DFT results

[HSE06] MgHg₃S₂Te₂ [R3m, #160]: calculated band gap = 0.00 eV
[r²SCAN] MgCuGaSe₃ [Cm, #8]: calculated band gap = 0.58 eV
[HSE06] Ta₄MoC₄ [I4/m, #87]: calculated band gap = 0.00 eV
[r2SCAN50] Sr₂SnI₆ [C2/m, #12], +3% biaxial strain parallel to (001), zero out-of-plane strain: calculated band gap = 5.09 eV
[HSE06] RbCd₂BO₃Br₂ [R32, #155]: calculated band gap = 4.11 eV
[rev-vdW-DF2] FePd2Cu [P4/mmm], -1.5% uniaxial strain along [001]: calculated band gap = 0.00 eV
[PBEsol] SrHfAu₂ [P4/mmm, #123]: calculated band gap = 0.00 eV
[HSE06] RbHg4P2Bi [R-3m]: calculated band gap = 0.00 eV
[mBJ] Cd₃SeTe₂ [P-4m2, #115]: calculated band gap = 1.61 eV
[HSE12] Pd₅Zn₂Cu [I4/mmm, #139]: calculated band gap = 0.00 eV
[HSE06] TaVTi4Ga2 [I4/mmm]: calculated band gap = 0.00 eV
[DD-RSH-CAM] GaAl₃P₃Sb [R3m, #160]: calculated band gap = 1.24 eV